rev-vdW-DF2 run on Cu(100) with subsurface interstitial O, O coverage of 1.7 atoms/nm², most favorable site at most 2.15 Å beneath the surface finished: height of O above the clean surface's top atoms = -1.65 Å, distance from O to the nearest Cu = 1.97 Å, Bader charge of O = -1.07 e
rev-vdW-DF2 run on one O atom filling a single Si vacancy 2.5 Å beneath the Ni/Si-terminated (111) facet of NiSi, lattice constants ordered b < a < c, oxygen displaced from the site upon relaxation (remark: a whole plane shifted sideways, so it may depend on the slab's size; metastable, as the impurity lies over 1 eV lower away from the site) finished: height of O above the clean surface's top atoms = -2.14 Å, displacement of O from the lattice site = 1.14 Å, distance from O to the nearest Si = 1.82 Å, distance from O to the nearest Ni = 1.99 Å, Bader charge of O = -1.46 e, largest displacement of a host atom = 0.56 Å
rev-vdW-DF2 run on O_Ir in Ir(100) (site depth 3.8 Å), relaxed O position: off-site (remark: the real surface reconstructs, unlike this one) finished: height of O above the clean surface's top atoms = -3.16 Å, displacement of O from the lattice site = 1.05 Å, distance from O to the nearest Ir = 2.03 Å, Bader charge of O = -0.76 e, largest displacement of a host atom = 0.09 Å
rev-vdW-DF2 run on subsurface interstitial O under the Ru(0001) surface, the most weakly bound atom of an adsorbed layer of 5.2 O atoms/nm² (3 per cell), with the others left on the surface, most stable site up to 2.15 Å deep finished: height of O above the clean surface's top atoms = -1.11 Å, distance from O to the nearest Ru = 1.89 Å, distance from O to the nearest other O of the layer = 3.29 Å, Bader charge of O = -0.88 e